Computed values

Calculations on a wurtzite AlN(0001) slab between two CoAl(110) contacts held at equal potential (8 cation planes thick, CsCl-type CoAl strained to fit the film, abrupt single-domain model, polarized from bottom to top, with one N vacancy in the outermost layer at the top interface, one per 42 Å², neutral cell) with RPBE on r²SCAN+rVV10 geometries (remark: not checked against measurements; an energy is sensitive to spin; includes a slide or shear of the stack) yield a vacancy formation energy (relative to N2 at 0 K, uncorrected) of 2.44 eV. Calculations on a polar orthorhombic Hf₀.₅Zr₀.₅O₂(111) thin film (space group Pca2_1) with platinum (111) top and bottom electrodes shorted together (6 cation planes thick, ordered alloy, fcc Pt strained to fit the film, abrupt single-domain model, polarization counted from cubic fluorite, polarized from bottom to top, with one O vacancy just above cation plane 5 from the bottom (by its place in the cubic fluorite), on a site that is threefold in the bulk, one per 45 Å², neutral cell) with RPBE on r²SCAN+rVV10 geometries (remark: not checked against measurements; an electrode reconstructed; the vacancy moved to another sort of site, and these values are for that one) yield a vacancy formation energy (relative to O2 at 0 K, uncorrected) of 2.70 eV.